Computed values

With DFT-PBE, we obtain for Ba2HfZrO6 (P4/mmm) (-0.8% biaxial strain in the (110) plane) an orientationally averaged effective hole mass (harmonic average) of 1.214 m0.

With DFT (r2SCAN), we obtain for Sn$_{3}$Pb$_{3}$S$_{5}$Se (Cm) (biaxially strained by -4.5% in the (001) plane) a computed bandgap energy of 0.29 eV.